formula  space group  theory  remark  energy of mixing from La2O3 and Ga2O3 in the Pbcn structure [meV/atom]
orthorhombic LaGaO3  Pnma  SevenNet-l3i5 (machine-learned potential)  doubtful: the cell and its end members may not have kept one structure  -99.80
La7GaO12  P1  DFT (r2SCAN)  doubtful: the cell and its end members may not have kept one structure  29.35